DFT results

Q: What does r²SCAN+rVV10 give for 1L α-In2Se3 (tetrahedral In down) in contact with Mo (110) (remark: the sheet didn't stay whole)?
A: The rigid work of separation is 5.14 J/m2, the interfacial spacing is 1.94 Å, the work function Φ of the contact is 4.68 eV and the VL shift on addition of the two-dimensional layer is 0.930 eV.

Q: What does r²SCAN+rVV10 give for HfN (100) (Fm-3m)/TiTc (100) (Pm-3m)?
A: The work of separation is 6.25 J/m2, the shortest interfacial contact distance is 2.21 Å and the contact potential difference V_CPD is -1.86 eV.